Simulation summary

BaPd2As2 (P4/mmm) by PET-OMat-S (machine-learned potential) (remark: doubtful: it relaxed to a cell whose proportions differ from the given one's by over 8%) => lowest optical phonon at the zone centre (negative if imaginary) 77.05 cm⁻¹
SnPt2S6 (P-31m) by PBE+D3(BJ) (remark: doubtful) => static dielectric constant 14.5
orthorhombic BaTiO3 by GGA-PBEsol => computed smallest direct gap 2.367 eV; vs expt.: BaTiO3 (tetragonal, P4mm): smallest direct gap 3.13 eV (single crystal, 298 K, from k^2 extrapolation, optical absorption edge)
TaVCN (#157) by PET-OMAD-S (machine-learned potential) => lowest optical phonon at the zone centre (negative if imaginary) 160.9 cm⁻¹